DFT results

Q: What does r2SCAN give for orthorhombic ZnSiO3 [Ibam, #72]?
A: The frequency ω of the strongest infrared-active mode is 933 1/cm, the infrared intensity IIR of the strongest IR-active phonon is 880 km/mol, the total infrared intensity is 3456 km/mol and the ωLO,max is 1142 1/cm.